First-principles data

optB88-vdW on rev-vdW-DF2 geometries run on pristine W(110), ordered monolayer of the phosphonic acid C4H11O3P (R-PO(OH)2 → RPO3H* + ½ H2, R = butyl), 4.04 molecules per nm², 2 per cell (remark: not checked against measurements) finished: reaction energy per molecule (from the uncoated surface and the gas, negative if favourable) = -3.17 eV
r²SCAN+rVV10 on rev-vdW-DF2 geometries run on bare monoclinic WO3(001) substrate, ordered monolayer of the amine C10H6F17N (R-NH2 → RNH2*, R = 1H,1H,2H,2H-perfluorodecyl), 1.84 molecules per nm², 1 per cell (remark: not checked against measurements) finished: reaction energy per molecule (from the uncoated surface and the gas, negative if favourable) = -2.53 eV